Formula; Space group; Case; lab value; Method; Remark; Specific surface energy [J/m^2]
rhombohedral Hg2AsI(11-20) surface; R3m; 4.5-Å-thick slab; -; PET-OMAD-S (machine-learned potential); -; 0.1
RhO2; P42/mnm; (100) surface, 11.2 Å film; -; SevenNet-l3i5 (machine-learned potential); -; 1.4
monoclinic W3Ge2Si4(100) surface; C2/m; 6.0-Å-thick slab; -; PBEsol; -; 2.7
monoclinic NbVO5(010) surface; Cm; 5.5-Å-thick slab; -; r²SCAN+rVV10; -; 0.7
hexagonal germanium oxide(0001) surface; -; 9.5-Å-thick slab; -; PBE+D3(BJ); doubtful: it includes the strain energy of another functional's geometry; 0.9
ZrTiSi2; Pmn21; (100) surface, 7.5 Å film; -; PBEsol; doubtful: it includes the strain energy of another functional's geometry; 2.1
orthorhombic Ni2Cu3(001) surface; Immm; 6.2-Å-thick slab; -; PBEsol; -; 2.0
monoclinic NiCu(100) surface; C2/m; 16.2-Å-thick slab; -; PBEsol; -; 2.0
monoclinic Sc2In2AlN5(100) surface; C2/m; 9.1-Å-thick slab; -; PBE; doubtful: it includes the strain energy of another functional's geometry; 2.4
rock-salt ZrN; Fm-3m; (110) surface, 6.5 Å film; -; rev-vdW-DF2; doubtful: it includes the strain energy of another functional's geometry; 3.0
orthorhombic HfIrSi2(100) surface; Pmn21; 8.1-Å-thick slab; -; PBE; -; 1.4
monoclinic Al4GeO8(001) surface; C2/m; 15.1-Å-thick slab; -; LAK; doubtful: it includes the strain energy of another functional's geometry; 1.7
orthorhombic TiGaSb(100) surface; Fdd2; 4.0-Å-thick slab; -; rev-vdW-DF2; doubtful: it includes the strain energy of another functional's geometry; 1.1
BaNi2As2; C2/m; (001) surface, 7.8 Å film; -; PET-OMat-S (machine-learned potential); -; 0.5
hexagonal PdAg3(11-20) surface; P-6m2; 5.6-Å-thick slab; -; MACE-MPA-0 (machine-learned potential); -; 1.0
tetragonal BaMoS4(001) surface; I41/a; 4.1-Å-thick slab; -; PET-OMat-S (machine-learned potential); -; 0.1
rocksalt tin arsenide(110) surface; Fm-3m; 10.1-Å-thick slab; -; PBEsol; -; 0.7
Ti3Ta2NbC6; C2/m; (100) surface, 9.3 Å film; -; r²SCAN; doubtful: it includes the strain energy of another functional's geometry; 3.8
hexagonal TiNbN2(11-20) surface; P-6m2; 5.8-Å-thick slab; -; r²SCAN; doubtful: it includes the strain energy of another functional's geometry; 2.8
wurtzite boron phosphide(11-20) surface; P63mc; 4.8-Å-thick slab; -; LAK; doubtful: it includes the strain energy of another functional's geometry; 1.8
tetragonal KZnBi(100) surface; P4/nmm; 9.4-Å-thick slab; -; rSCAN; doubtful: it includes the strain energy of another functional's geometry; 0.3
ZnTe; F-43m; (110) surface, 6.4 Å film; surface energy = 0.56 J/m² ((110) face, fracture energy, fracture experiments); PET-OMAD-S (machine-learned potential); -; 0.3
hexagonal CrSn2(0001) surface; P6422; 7.4-Å-thick slab; -; SevenNet-0 (machine-learned potential); -; 0.4
Cd2SSe; P3m1; (11-20) surface, 8.4 Å film; -; LDA; -; 0.4